Simulation summary

With r2SCAN+rVV10, we obtain for a neutral Bi vacancy in BiAsO3 (P21/c) a net moment change per monovacancy (ΔM$_{vac}$) of 1 μ_B.
With HSE, we obtain for a neutral missing O atom in rhombohedral ordered LiTa$_{0.25}$Nb$_{0.75}$O$_{3}$ (R3) a net moment change per monovacancy (ΔM$_{vac}$) of 0.00 μ_B.